Simulation summary

r2SCAN+rVV10 run on Sc7Te10 [P21/m] finished: bulk modulus = 39 GPa
r2SCAN meta-GGA run on Nd₄Ti₂₆N₃₉ [C2/m, monoclinic], Hᵢ (remark: 4f moments left out) finished: binding energy of one added H atom = 1.98 eV, volume that one added H atom takes up = -0.6 Å³, change of the cell's net moment with one H atom added = 0.00 μB
r2SCAN0 run on Mg₁₆ThSi₇O₃₂ [I4̄2m, tetragonal] finished: formation energy = -3.11 eV per atom
r2SCAN meta-GGA run on Ni₂SnSb [P6̄m2, hexagonal] finished: bulk modulus = 128 GPa